Q: What does PBEsol give for Fe₃Pd₂Ni in No. 12 (at 9 GPa)?
A: The D(E) averaged from about 0.2 eV below to about 0.2 eV above E_F is 0.666 states/eV per atom, the spin polarisation of the electronic states near the Fermi level is -57.80 % and the maximum spin magnetic moment on a single atom is 2.779 μ_B.

Task: estimate the r²SCAN result for BaAgF6 in R-3m.
Answer: D(E) averaged from about 0.2 eV below to about 0.2 eV above E_F 0.680 states/eV per atom